ZrPt5As [P4/mmm] by r²SCAN -> calculated density 16.28 g/cc, average nearest-neighbor distance ⟨dNN⟩ 2.642 Å, lattice parameter a 4.030 Å, c-axis lattice parameter 7.173 Å, average Pt-site bond length (first coordination sphere) 2.827 Å
Cu2HgPbSe4 [I-42m, #121] by r²SCAN -> calculated density 6.912 g/cc, average nearest-neighbor distance ⟨dNN⟩ 2.486 Å, lattice parameter a 5.903 Å, c-axis lattice parameter 11.73 Å, average distance from the Pb site to its 4 nearest neighbors 2.733 Å
BiCs2LaS4 [P2/m, #10] by r²SCAN -> calculated density 4.843 g/cc, average nearest-neighbor distance ⟨dNN⟩ 3.040 Å, lattice parameter a 7.377 Å, unit cell dimension b 4.267 Å, c-axis lattice parameter 8.448 Å, conventional unit cell angle β 106.9 deg
La2NaO4S2Ta [P1, #1] by r²SCAN -> calculated density 5.574 g/cc, average nearest-neighbor distance ⟨dNN⟩ 2.194 Å, lattice parameter a 5.940 Å, unit cell dimension b 6.202 Å, c-axis lattice parameter 6.214 Å, avg. NN distance (O) 1.977 Å
ordered CdSe0.8Te0.2 [R3m, #160] by HSE -> calculated density 5.529 g/cc, average nearest-neighbor distance ⟨dNN⟩ 2.674 Å, lattice parameter a 4.403 Å, c-axis lattice parameter 53.96 Å, average distance from the Cd site to its 4 nearest neighbors 2.698 Å
K2H2SSe [Pm] by r²SCAN -> calculated density 2.159 g/cc, average nearest-neighbor distance ⟨dNN⟩ 1.928 Å, lattice parameter a 4.420 Å, unit cell dimension b 5.048 Å, c-axis lattice parameter 6.715 Å, conventional unit cell angle β 101.0 deg
KNa2Au3SbP [R3m] by HSE -> calculated density 6.738 g/cc, average nearest-neighbor distance ⟨dNN⟩ 2.757 Å, lattice parameter a 5.946 Å, c-axis lattice parameter 20.01 Å, average bond length from P to its 3 closest atoms 2.400 Å, average bond length from Sb to its 3 closest atoms 2.696 Å
PbSSe2TeZn3 [Cm, #8] by HSE -> calculated density 5.710 g/cc, average nearest-neighbor distance ⟨dNN⟩ 2.510 Å, lattice parameter a 8.154 Å, unit cell dimension b 8.561 Å, c-axis lattice parameter 6.059 Å, conventional unit cell angle β 97.53 deg
LiNbF6 [Fm-3m] by HSE -> calculated density 2.939 g/cc, average nearest-neighbor distance ⟨dNN⟩ 1.911 Å, lattice parameter a 7.847 Å, average distance from the Li site to its 6 nearest neighbors 2.029 Å
AlCu2InTe4 [I-4, #82] by r²SCAN -> calculated density 5.610 g/cc, average nearest-neighbor distance ⟨dNN⟩ 2.619 Å, lattice parameter a 6.137 Å, c-axis lattice parameter 12.25 Å, average distance from the Cu site to its 4 nearest neighbors 2.587 Å
Ga2SbSe [P4/mmm] by r²SCAN -> calculated density 6.378 g/cc, average nearest-neighbor distance ⟨dNN⟩ 2.780 Å, lattice parameter a 3.991 Å, c-axis lattice parameter 5.560 Å, average distance from the Ga site to its 6 nearest neighbors 2.808 Å
LaSnZn [I4/mmm, #139] by r²SCAN -> calculated density 6.758 g/cc, average nearest-neighbor distance ⟨dNN⟩ 3.063 Å, lattice parameter a 4.499 Å, c-axis lattice parameter 15.68 Å, average distance from the Zn site to its 12 nearest neighbors 3.166 Å